When V on Nb(110) in pseudomorphic registry is calculated with r2SCAN+rVV10 (remark: this method missed its lab check on wetting), the energy per atom to add monolayer 1 from the unstrained bulk metal (negative if it wets) is 0.15 eV, the energy per atom to add monolayer 2 from the unstrained bulk metal is 0.02 eV, the energy per atom to add monolayer 3 from the unstrained bulk metal is 0.11 eV, the change in surface energy from the first monolayer, against the bulk metal is 0.32 J/m², the binding energy per atom of the first monolayer against free atoms (positive if bound) is 4.76 eV and the energy per atom to bury the first monolayer under the substrate's top layer is -0.04 eV. We ran r2SCAN+rVV10 on pseudomorphic Ta on Au(110) (remark: this method missed its lab check on wetting) and found that its energy per atom to add monolayer 1 from the unstrained bulk metal (negative if it wets) is 1.41 eV, its energy per atom to add monolayer 2 from the unstrained bulk metal is 0.02 eV, its energy per atom to add monolayer 3 from the unstrained bulk metal is 0.08 eV, its change in surface energy from the first monolayer, against the bulk metal is 1.90 J/m², its binding energy per atom of the first monolayer against free atoms (positive if bound) is 6.89 eV and its energy per atom to bury the first monolayer under the substrate's top layer is -1.24 eV. When Ir on V(110) in pseudomorphic registry is calculated with r2SCAN+rVV10 (remark: this method missed its lab check on wetting; the program warned about an electronic state; the slab's magnetism may be an artefact), the energy per atom to add monolayer 1 from the unstrained bulk metal (negative if it wets) is -0.66 eV, the change in surface energy from the first monolayer, against the bulk metal is -1.69 J/m² and the binding energy per atom of the first monolayer against free atoms (positive if bound) is 8.24 eV. We ran rev-vdW-DF2 on pseudomorphic Pd on Rh(110) (remark: the same calculation in r2SCAN+rVV10 missed its lab check on wetting) and found that its energy per atom to add monolayer 1 from the unstrained bulk metal (negative if it wets) is -0.37 eV, its energy per atom to add monolayer 2 from the unstrained bulk metal is -0.08 eV, its energy per atom to add monolayer 3 from the unstrained bulk metal is 0.05 eV, its change in surface energy from the first monolayer, against the bulk metal is -0.58 J/m², its binding energy per atom of the first monolayer against free atoms (positive if bound) is 4.40 eV and its energy per atom to bury the first monolayer under the substrate's top layer is 0.60 eV. When Os on Nb(100) in pseudomorphic registry is calculated with r2SCAN+rVV10 (remark: this method missed its lab check on wetting), the energy per atom to add monolayer 1 from the unstrained bulk metal (negative if it wets) is -0.02 eV, the energy per atom to add monolayer 2 from the unstrained bulk metal is 1.08 eV, the energy per atom to add monolayer 3 from the unstrained bulk metal is 0.99 eV, the change in surface energy from the first monolayer, against the bulk metal is -0.02 J/m², the binding energy per atom of the first monolayer against free atoms (positive if bound) is 8.58 eV and the energy per atom to bury the first monolayer under the substrate's top layer is -0.22 eV. We ran DFT-PBEsol on Mo on Au(100) in pseudomorphic registry (remark: the same calculation in r2SCAN+rVV10 missed its lab check on wetting) and found that its energy per atom to add monolayer 1 from the unstrained bulk metal (negative if it wets) is 1.76 eV, its energy per atom to add monolayer 2 from the unstrained bulk metal is -0.11 eV, its energy per atom to add monolayer 3 from the unstrained bulk metal is 0.47 eV, its change in surface energy from the first monolayer, against the bulk metal is 3.38 J/m², its binding energy per atom of the first monolayer against free atoms (positive if bound) is 5.36 eV and its energy per atom to bury the first monolayer under the substrate's top layer is -1.22 eV. We ran RPBE on pseudomorphic Zr on Hf(0001) (remark: the same calculation in r2SCAN+rVV10 missed its lab check on wetting; the slab's magnetism may be an artefact) and found that its energy per atom to add monolayer 1 from the unstrained bulk metal (negative if it wets) is -0.08 eV, its energy per atom to add monolayer 2 from the unstrained bulk metal is 0.02 eV, its energy per atom to add monolayer 3 from the unstrained bulk metal is -0.01 eV, its change in surface energy from the first monolayer, against the bulk metal is -0.14 J/m², its binding energy per atom of the first monolayer against free atoms (positive if bound) is 5.74 eV and its energy per atom to bury the first monolayer under the substrate's top layer is 0.10 eV. We ran DFT-PBEsol on a pseudomorphic Pt film on monolayer WSe$_2$ (remark: the same calculation in r2SCAN+rVV10 missed its lab check on wetting) and found that its energy per atom to add monolayer 1 from the unstrained bulk metal (negative if it wets) is 2.54 eV, its energy per atom to add monolayer 2 from the unstrained bulk metal is 0.32 eV, its energy per atom to add monolayer 3 from the unstrained bulk metal is 0.22 eV and its change in surface energy from the first monolayer, against the bulk metal is 4.39 J/m². When W on Re(0001) in pseudomorphic registry is calculated with rev-vdW-DF2 (remark: the same calculation in r2SCAN+rVV10 missed its lab check on wetting), the energy per atom to add monolayer 1 from the unstrained bulk metal (negative if it wets) is 0.40 eV, the energy per atom to add monolayer 2 from the unstrained bulk metal is 0.35 eV, the energy per atom to add monolayer 3 from the unstrained bulk metal is 0.42 eV, the change in surface energy from the first monolayer, against the bulk metal is 0.98 J/m² and the binding energy per atom of the first monolayer against free atoms (positive if bound) is 8.33 eV. We ran r2SCAN+rVV10 on Ta on Al(110) in pseudomorphic registry (remark: this method missed its lab check on wetting) and found that its energy per atom to add monolayer 1 from the unstrained bulk metal (negative if it wets) is 1.24 eV, its energy per atom to add monolayer 2 from the unstrained bulk metal is -0.03 eV, its energy per atom to add monolayer 3 from the unstrained bulk metal is 0.31 eV, its change in surface energy from the first monolayer, against the bulk metal is 1.77 J/m², its binding energy per atom of the first monolayer against free atoms (positive if bound) is 7.06 eV and its energy per atom to bury the first monolayer under the substrate's top layer is -1.61 eV. When pseudomorphic Ta on W(100) is calculated with rev-vdW-DF2 (remark: the same calculation in r2SCAN+rVV10 missed its lab check on wetting), the energy per atom to add monolayer 1 from the unstrained bulk metal (negative if it wets) is -0.67 eV, the energy per atom to add monolayer 2 from the unstrained bulk metal is -0.16 eV, the energy per atom to add monolayer 3 from the unstrained bulk metal is -0.15 eV, the change in surface energy from the first monolayer, against the bulk metal is -1.06 J/m², the binding energy per atom of the first monolayer against free atoms (positive if bound) is 8.92 eV and the energy per atom to bury the first monolayer under the substrate's top layer is 0.56 eV. We ran r2SCAN+rVV10 on pseudomorphic Co on Ti(0001) (remark: this method missed its lab check on wetting; the slab's magnetism may be an artefact; the reference is hcp Co, though this method puts fcc lower) and found that its energy per atom to add monolayer 1 from the unstrained bulk metal (negative if it wets) is 0.15 eV, its energy per atom to add monolayer 2 from the unstrained bulk metal is 0.58 eV, its energy per atom to add monolayer 3 from the unstrained bulk metal is 0.45 eV and its change in surface energy from the first monolayer, against the bulk metal is 0.31 J/m². When Ag on Pt(100) in pseudomorphic registry is calculated with RPBE (remark: the same calculation in r2SCAN+rVV10 missed its lab check on wetting), the energy per atom to add monolayer 1 from the unstrained bulk metal (negative if it wets) is -0.45 eV, the energy per atom to add monolayer 2 from the unstrained bulk metal is 0.00 eV, the energy per atom to add monolayer 3 from the unstrained bulk metal is 0.02 eV, the change in surface energy from the first monolayer, against the bulk metal is -0.90 J/m², the binding energy per atom of the first monolayer against free atoms (positive if bound) is 2.46 eV and the energy per atom to bury the first monolayer under the substrate's top layer is 0.55 eV. We ran RPBE on Zn on Ir(111) in pseudomorphic registry (remark: the same calculation in r2SCAN+rVV10 missed its lab check on wetting) and found that its energy per atom to add monolayer 1 from the unstrained bulk metal (negative if it wets) is -0.74 eV, its energy per atom to add monolayer 2 from the unstrained bulk metal is -0.09 eV, its energy per atom to add monolayer 3 from the unstrained bulk metal is -0.02 eV, its change in surface energy from the first monolayer, against the bulk metal is -1.81 J/m², its binding energy per atom of the first monolayer against free atoms (positive if bound) is 1.48 eV and its energy per atom to bury the first monolayer under the substrate's top layer is 0.35 eV. We ran RPBE on pseudomorphic Ag on Rh(100) (remark: the same calculation in r2SCAN+rVV10 missed its lab check on wetting) and found that its energy per atom to add monolayer 1 from the unstrained bulk metal (negative if it wets) is -0.36 eV, its energy per atom to add monolayer 2 from the unstrained bulk metal is 0.07 eV, its energy per atom to add monolayer 3 from the unstrained bulk metal is 0.10 eV, its change in surface energy from the first monolayer, against the bulk metal is -0.77 J/m², its binding energy per atom of the first monolayer against free atoms (positive if bound) is 2.37 eV and its energy per atom to bury the first monolayer under the substrate's top layer is 1.03 eV. When pseudomorphic Ta on bare θ-TaN(0001), ending in Ta is calculated with rev-vdW-DF2 (remark: the same calculation in r2SCAN+rVV10 missed its lab check on wetting), the energy per atom to add monolayer 1 from the unstrained bulk metal (negative if it wets) is -0.17 eV, the energy per atom to add monolayer 2 from the unstrained bulk metal is 0.10 eV, the energy per atom to add monolayer 3 from the unstrained bulk metal is 0.11 eV, the change in surface energy from the first monolayer, against the bulk metal is -0.37 J/m² and the binding energy per atom of the first monolayer against free atoms (positive if bound) is 8.43 eV. We ran r2SCAN+rVV10 on Ni on Pd(100) in pseudomorphic registry (remark: this method missed its lab check on wetting; the slab's magnetism may be an artefact) and found that its energy per atom to add monolayer 1 from the unstrained bulk metal (negative if it wets) is 0.32 eV, its energy per atom to add monolayer 2 from the unstrained bulk metal is 0.10 eV, its change in surface energy from the first monolayer, against the bulk metal is 0.68 J/m², its binding energy per atom of the first monolayer against free atoms (positive if bound) is 4.53 eV and its energy per atom to bury the first monolayer under the substrate's top layer is -0.47 eV. When Ni on Cu(111) in pseudomorphic registry is calculated with DFT-PBEsol (remark: the same calculation in r2SCAN+rVV10 missed its lab check on wetting), the energy per atom to add monolayer 1 from the unstrained bulk metal (negative if it wets) is 0.26 eV, the energy per atom to add monolayer 2 from the unstrained bulk metal is 0.05 eV, the energy per atom to add monolayer 3 from the unstrained bulk metal is 0.01 eV, the change in surface energy from the first monolayer, against the bulk metal is 0.75 J/m², the binding energy per atom of the first monolayer against free atoms (positive if bound) is 5.20 eV and the energy per atom to bury the first monolayer under the substrate's top layer is -0.21 eV. When Ag on Al(111) in pseudomorphic registry is calculated with r2SCAN+rVV10 (remark: this method missed its lab check on wetting), the energy per atom to add monolayer 1 from the unstrained bulk metal (negative if it wets) is 0.03 eV, the energy per atom to add monolayer 2 from the unstrained bulk metal is 0.01 eV, the energy per atom to add monolayer 3 from the unstrained bulk metal is 0.02 eV, the change in surface energy from the first monolayer, against the bulk metal is 0.08 J/m², the binding energy per atom of the first monolayer against free atoms (positive if bound) is 3.14 eV and the energy per atom to bury the first monolayer under the substrate's top layer is -0.02 eV. We ran r2SCAN+rVV10 on pseudomorphic W on monolayer WSe2 (remark: this method missed its lab check on wetting; a form with a torn or sheared substrate is lower) and found that its energy per atom to add monolayer 1 from the unstrained bulk metal (negative if it wets) is 4.75 eV, its energy per atom to add monolayer 2 from the unstrained bulk metal is -0.93 eV, its change in surface energy from the first monolayer, against the bulk metal is 8.06 J/m² and its binding energy per atom of the first monolayer against free atoms (positive if bound) is 3.61 eV. When pseudomorphic Fe on monolayer h-BN is calculated with DFT-PBEsol (remark: the same calculation in r2SCAN+rVV10 missed its lab check on wetting), the energy per atom to add monolayer 1 from the unstrained bulk metal (negative if it wets) is 1.63 eV, the energy per atom to add monolayer 2 from the unstrained bulk metal is -0.01 eV, the energy per atom to add monolayer 3 from the unstrained bulk metal is 0.12 eV, the change in surface energy from the first monolayer, against the bulk metal is 4.81 J/m² and the binding energy per atom of the first monolayer against free atoms (positive if bound) is 4.03 eV. We ran RPBE on Co on Os(0001) in pseudomorphic registry (remark: the same calculation in r2SCAN+rVV10 missed its lab check on wetting) and found that its energy per atom to add monolayer 1 from the unstrained bulk metal (negative if it wets) is -0.05 eV, its energy per atom to add monolayer 2 from the unstrained bulk metal is 0.12 eV, its energy per atom to add monolayer 3 from the unstrained bulk metal is 0.21 eV, its change in surface energy from the first monolayer, against the bulk metal is -0.11 J/m², its binding energy per atom of the first monolayer against free atoms (positive if bound) is 4.40 eV and its energy per atom to bury the first monolayer under the substrate's top layer is 0.45 eV. We ran rev-vdW-DF2 on Co on Ag(110) in pseudomorphic registry (remark: the same calculation in r2SCAN+rVV10 missed its lab check on wetting) and found that its energy per atom to add monolayer 1 from the unstrained bulk metal (negative if it wets) is 1.73 eV, its change in surface energy from the first monolayer, against the bulk metal is 2.32 J/m², its binding energy per atom of the first monolayer against free atoms (positive if bound) is 3.44 eV and its energy per atom to bury the first monolayer under the substrate's top layer is -0.22 eV. We ran DFT-PBEsol on pseudomorphic Al on Pd(111) (remark: the same calculation in r2SCAN+rVV10 missed its lab check on wetting) and found that its energy per atom to add monolayer 1 from the unstrained bulk metal (negative if it wets) is -1.06 eV, its energy per atom to add monolayer 2 from the unstrained bulk metal is -0.12 eV, its energy per atom to add monolayer 3 from the unstrained bulk metal is 0.08 eV, its change in surface energy from the first monolayer, against the bulk metal is -2.61 J/m², its binding energy per atom of the first monolayer against free atoms (positive if bound) is 4.87 eV and its energy per atom to bury the first monolayer under the substrate's top layer is -0.84 eV.